Calculated properties

Formula; System; Functional; Remark; Harmonic wavenumber (intensity-weighted mean) [cm-1]
hydroxylated (101) face of α-cristobalite SiO₂ with 4.9 OH nm⁻² present as single silanols; "band of the antisymmetric deformation of CH3 bonded to N (mixed with the umbrella of CH3 bonded to N; 12 modes per cell) at the reacting site after the step La-O-H* + Hf(NMe2)4 → La-O-Hf(NMe2)3* + HNMe2 (earlier: LaCp3 binds at O-H and loses Cp as CpH, then H2O replaces the grafted group's Cp with OH, releasing CpH (twice)), in-plane cell area of 1.6 nm²"; rev-vdW-DF2; "such values missed their lab check in r2SCAN+rVV10; other bonds also changed, which the equation doesn't show; the product may have lower forms"; 1437